Simulation summary

We ran r²SCAN+rVV10 on the etch step (*N)2(*NH)Si(NH2) + HCl(g) → (*N)2(*NH)SiCl + NH3(g) (HCl replacing NH2) on (0001) surface of β-Si₃N₄ with 6.0 NH₂ nm⁻² and 6.0 NH nm⁻² (1.50 nm² slab cell) (remark: a proton is already shared or passed in the adsorbed state) and found that its zero-point vibrational energy correction to the adsorption energy before reaction is 0.16 eV.

We ran r²SCAN+rVV10 on the etch step (*N)(*O)2SiF + HF(g) → (*N)(*O)SiF2 + *OH (HF breaking the Si-O back bond, with a neighbouring group of the surface as the proton's relay) on a-Si₂N₂O (1.7 NH₂ nm⁻², 3.4 OH nm⁻², 3.4 NH nm⁻²) (reacting Si (pre-reaction bonds Si–F 1.59, Si–O 1.62/1.62, Si–N 1.70 Å), 1.62 Å bond broken, 1.18 nm² slab cell) (remark: one patch of a glass that a learned potential made; one site of one small amorphous model; the surface is metastable, as it has a lower form) and found that its ΔZPE_ads (before reaction) is 0.06 eV.

We ran r²SCAN+rVV10 on the etch step (*Si)(*SiH)2Si• + Cl2(g) → (*Si)(*SiH)2SiCl + Cl(g) (the dangling bond taking Cl from Cl2) on Si(110), with one H on each top Si atom (1.25 nm² cell) (remark: without the halogen atom's spin-orbit coupling) and found that its ΔZPE_ads (before reaction) is 0.01 eV.